CsNaV2O6 (C2/c) by DFT-r2SCAN => magnetization M 0.00 μB/atom
Chevrel phase CaMo₆S₈ by DFT-r2SCAN => magnetization M 0.00 μB/atom
CaTl₂ (P6₃/mmc, No. 194) by DFT-r2SCAN => magnetization M 0.00 μB/atom
SnSi₁₀N₁₄ (P2₁/m, No. 11) by DFT-r2SCAN => magnetization M 0.00 μB/atom
FeNiSi₄ (P4/mmm, No. 123) by DFT-r2SCAN => magnetization M 0.00 μB/atom
Na3Li8Er3O10 (C2/c) by DFT-r2SCAN (remark: 4f moments left out) => magnetization M 0.00 μB/atom
In₂ZrS₅ (P3̄m1, No. 164) by r2SCAN+rVV10 => magnetization M 0.00 μB/atom
NaSnS₂ (Fd3̄m, No. 227) by r2SCAN+rVV10 => magnetization M 0.00 μB/atom
Zn₂GeSiAs₄ (I4̄, No. 82) by DFT-HSE06 => magnetization M 0.00 μB/atom
GdBiFe2O6 (P21/m) by DFT-r2SCAN (remark: the magnetic order is undecided) => magnetization M 0.00 μB/atom
SnGe₃O₈ (Immm, No. 71) by DFT-r2SCAN => magnetization M 0.00 μB/atom
Bi₂S₅ (Ama2, No. 40) by r2SCAN+rVV10 => magnetization M 0.00 μB/atom
ZrTi₃O₈ (P2/c, No. 13) by DFT-HSE06 => magnetization M 0.00 μB/atom
Hf₃TiNi₄Ge₄ (P4̄3m, No. 215) by DFT-r2SCAN => magnetization M 0.00 μB/atom
Nb₂Ge (Cmce, No. 64) by DFT-r2SCAN => magnetization M 0.00 μB/atom
Sr₃YO₄ (C2/m, No. 12) by r2SCAN+rVV10 => magnetization M 0.00 μB/atom